Calculated properties

With HSE06, we obtain for an O vacancy near the interface of amorphous Al2O3 on ZnO(11-20) (2.3 Å into the amorphous Al2O3 from interface 2, at a site bonded to 3 Al) (remark: one site in one model; shallow levels aren't counted; a nearby site is lower; a lower state of another sort isn't counted; a lower structure may be missing) a stable charge state at the VBM of ZnO of 2 e and a q(E_F = E_CBM), ZnO of 1 e.